DFT results

Formula & Space group & System & Theory & Remark & Relative energy E$_{rel}$ (reference: Cm ordering) [meV/atom] \\
\hline
In$_{4}$AlP$_{3}$SbAs & #9 & P1 order with 100% unlike pairs & HSE06 & - & 0.422 \\
PtPdSe$_{3}$S & #1 & - & LDA & doubtful: it includes the strain energy of another functional's geometry & 1.153 \\
In$_{2}$AlGa$_{3}$Se$_{6}$ & #2 & P-1 order with 20% unlike pairs & HSE06+D3(BJ) & doubtful: it includes the strain energy of another functional's geometry & 7.959 \\
InAl$_{4}$AsPSb$_{3}$ & #1 & P1 order with 80% unlike pairs & MS1 & - & -0.742 \\
Ni$_{2}$Pd$_{2}$Au$_{3}$In$_{2}$ & #1 & P1 order & MACE-MPA-0 (machine-learned potential) & - & -8.932 \\
Au$_{4}$Ag$_{3}$CdIn & #2 & P-1 order with 100% unlike pairs & HSEsol & doubtful: it includes the strain energy of another functional's geometry & -1.477 \\
SrVSbO$_{6}$ & #2 & P-1 order with 33% unlike pairs & HSE06 & doubtful: it includes the strain energy of another functional's geometry & -51.68 \\
Mg$_{2}$Y$_{2}$Rh$_{4}$SnSi$_{3}$ & #2 & P-1 order with 42% unlike pairs & vdW-DF2 & doubtful: it includes the strain energy of another functional's geometry & -5.749 \\
Na2CdSiSeS3 & P2 & - & SOGGA11-X & doubtful: it includes the strain energy of another functional's geometry & -0.960 \\
N2SSeTeY4 & P-1 & P-1 configuration, 60% heteroatomic pairs & HSE06 & - & 5.313 \\
Ga2Te2ClBr & P1 & P1 order & PET-OMat-S (machine-learned potential) & doubtful: it includes the strain energy of another functional's geometry & -0.310 \\
MnFeAu4Pd3 & P-1 & P-1 order with 67% unlike pairs & HSE06 & doubtful: it includes the strain energy of another functional's geometry & -0.421 \\
ZrTi$_{2}$Pt$_{2}$NiGe$_{3}$ & #1 & P1 order with 50% unlike pairs & PBEsol & - & -2.181 \\
ordered InAs$_{0.5}$P$_{0.5}$ & #8 & - & GFN1-xTB (tight binding) & - & 4.344 \\
Al$_{2}$Ga$_{2}$N$_{2}$PAs & #38 & Amm2 order with 67% unlike pairs & PBEsol & - & -2.555 \\
ordered Mo$_{0.25}$W$_{0.75}$Rh$_{2}$ & #8 & Imm2 order & BEEF-vdW & doubtful: it includes the strain energy of another functional's geometry & 0.103 \\
Cu$_{2}$ZnGeSTe$_{3}$ & #38 & - & optPBE-vdW & doubtful: it includes the strain energy of another functional's geometry & 25.03 \\
CaMgAg$_{3}$AuIn$_{2}$ & #160 & R3m order with 17% unlike pairs & PBEsol & doubtful: the cells may differ in a second way, such as a distortion that only some of them made, so their differences needn't come from the stated change & -6.731 \\
Sn2BiSbTe5 & P1 & P1 order with 33% unlike pairs & HSE06 & doubtful: it includes the strain energy of another functional's geometry & 2.662 \\
ordered SnS$_{1.5}$Se$_{0.5}$ & #2 & - & r²SCAN+D3(BJ) & - & -2.010 \\
CaZn$_{3}$O$_{4}$ & #8 & P1 order with 46% unlike pairs & PBEsol & doubtful: a label or description may not fit the structure that was computed & -21.24 \\
Y2Au2ZnHg2 & P-1 & P-1 order with 25% unlike pairs & PET-MAD-S 1.6 (machine-learned potential) & doubtful: a label or description may not fit the structure that was computed & 11.19 \\
NbMoWPt2Si6 & P1 & P1 order with 100% unlike pairs & PBEsol & - & 0.209 \\
PbTaNbO$_{6}$ & #2 & P-1 order with 33% unlike pairs & r²SCAN & - & -0.111 \\
MgCu$_{2}$In$_{2}$S$_{5}$ & #8 & - & PET-OMat-S (machine-learned potential) & - & 48.66 \\
Cu$_{2}$CdSnSe$_{3}$Te & #38 & - & BEEF-vdW & doubtful: it includes the strain energy of another functional's geometry & 5.330 \\
MgAgInSe$_{2}$S & #1 & P1 order with 56% unlike pairs & PBEsol & - & -14.41 \\
Sc$_{2}$AlNbO$_{7}$ & #12 & C2/m order with 100% unlike pairs & optPBE-vdW & - & 7.615 \\
Ag$_{2}$CdSnSSe$_{3}$ & #38 & - & WC & doubtful: it includes the strain energy of another functional's geometry & 51.53 \\
ordered Hf$_{0.25}$Zr$_{0.75}$Si$_{2}$ & #2 & - & r²SCAN+D3(BJ)-ATM & doubtful: it includes the strain energy of another functional's geometry & 0.121 \\
Ag$_{2}$CdGeS$_{3}$Te & #7 & - & r²SCAN & - & -0.109 \\
Ag$_{2}$CdSiS$_{3}$Te & #6 & - & LDA & doubtful: it includes the strain energy of another functional's geometry & 10.84 \\